crystal, symmetry, case, functional, remark, result
La3GaAl4O12, Cm, -, PBEsol, doubtful: the cell and its end members may not have kept one structure, enthalpy of mixing ΔH_mix from the P21/m end members LaAlO3 and GaAlO3 39.17 meV per atom
Ba4Bi2S, "C2/m, monoclinic", "(001) surface, 8.4 Å thin film", WC, -, EA 1.7 eV
LiSc2RuO6, "P21/c, monoclinic", "neutral lithium-on-ruthenium antisite defect, supercell of 40 atoms", vdW-DF2, not the ground state, calculated HOMO-LUMO gap 0.000 eV
Sn2HgBi2, P-1, -, PBEsol, -, formation energy 0.0 eV/atom
Mo2Ir3Co3, "P-6m2, hexagonal", "substitutional ruthenium impurity at the cobalt site, 1 in every 9 substituted", HSE06, doubtful: the cell isn't fully relaxed, "near-Fermi-level density of states (DOS, window half-width ≈ 0.4 eV) 0.351 states/eV per atom; spin polarization near the Fermi level 2.12 %; net magnetic moment of the simulation cell (spin only) 11.89 Bohr magnetons; maximum atom-resolved spin moment 2.038 Bohr magnetons"
Pt2CuZn, "R-3m, rhombohedral", -, r2SCAN, -, calculated VBM–CBM gap 0.0 eV
La2AsTe, "R3m, rhombohedral", "substitutional iodine impurity at the tellurium site, 1 in every 13 substituted", SCAN+rVV10, doubtful: it includes the strain energy of another functional's geometry, ΔE_sub 0.2 eV
SnCdHg2Se4, "I-42m, tetragonal", -, PET-MAD-S 1.6 (machine-learned potential), -, cell volume per atom 32 Å³ per atom
TaNb2Mn3, "P4/mmm, tetragonal", "(110) surface, 6.4 Å thin film", AM05, -, vacuum work function 4.1 eV
Sc2Rh5P2, "P4/mmm, tetragonal", "neutral interstitial scandium, supercell of 36 atoms", r²SCAN+SOC, -, "near-Fermi-level density of states (DOS, window half-width ≈ 0.4 eV) 0.466 states/eV per atom"
Ag2HfCl6, P-31m, "sheet, 4 layers", r²SCAN+rVV10, -, EA 4.1 eV
Ca2Rh, Fm-3m, "(111) surface, 3.9 Å film", HSEsol, doubtful: it includes the strain energy of another functional's geometry, specific surface energy 0.6 J m⁻²